- monoclinic ordered Cs0.5Na0.5BaHgSeSF [C2/m, #12]: HSE06 computed energy band gap 1.86 eV
- orthorhombic KCu2NbSe4 [Ama2, #40]: HSE06 computed energy band gap 2.22 eV
- orthorhombic MgSi2B12 [Imma, #74]: HSE06 computed energy band gap 1.19 eV
- Si3O3N2 [Cmc21]: DD-r²SCANH computed energy band gap 8.35 eV
- tetragonal MgTlAs [P4/nmm, #129]: r2SCAN computed energy band gap 0.20 eV
- tetragonal KSr2Cr4P4 [P4/nmm, #129]: HSE06 computed energy band gap 0.00 eV
- monoclinic LiGdAg3Ir3(SO4)8 [C2, #5]: HSE06 computed energy band gap 3.61 eV
- cubic scandium(III) selenide [Ia-3, #206]: HSE06 computed energy band gap 2.04 eV [experiment: Sc2Se3 (Fddd): band gap 2.13 eV]
- Ho5Si2B8 [P4/mbm]: r2SCAN (remark: 4f levels left out) computed energy band gap 0.00 eV
- Sr3Ir2O9 [R-3]: r2SCAN computed energy band gap 1.09 eV
- Na3SeS2 [P321]: r²SCAN+rVV10 computed energy band gap 0.70 eV
- Y6Sc13Pt45 [R3m]: r2SCAN computed energy band gap 0.00 eV
- rhombohedral NdAgS2 [R-3m, #166]: DD-RSH-CAM (remark: 4f levels left out) computed energy band gap 3.02 eV
- rhombohedral Na2NbI6 [R-3, #148]: HSE06 computed energy band gap 1.09 eV
- orthorhombic LiMg2AlO4 [Cmmm, #65]: r2SCAN computed energy band gap 6.42 eV
- V2Ag2C [P-3m1]: r2SCAN computed energy band gap 0.00 eV